When NiCoGe2 (space group Pmc21, #26) (in the unit cell of PdNiGe2) is calculated with RPBE, the DOS within ~0.2 eV of EF is 0.426 states/eV per atom.
When HfCo2Si2 (space group I4/mmm, #139) (+1.6% strain applied along the [001] axis) is calculated with DFT-PBEsol, the DOS within ~0.2 eV of EF is 0.473 states/eV per atom, the energy difference ΔE with respect to the unstrained lattice is 2.716 meV/atom and the uniaxial stress (+ tensile, − compressive) is 4.441 GPa.
We ran r²SCAN+rVV10 on GaBAsSb (space group R3m, #160) and found that its DOS within ~0.2 eV of EF is 0.333 states/eV per atom and its average band velocity magnitude at EF is 9.476 10⁵ m/s.
We ran DFT-PBE on A15 Ta3Si (space group Pm-3n) (+1.5% uniaxial strain along [110]) and found that its DOS within ~0.2 eV of EF is 1.076 states/eV per atom, its energy difference ΔE with respect to the unstrained lattice is 2.262 meV/atom and its uniaxial stress (+ tensile, − compressive) is 2.953 GPa.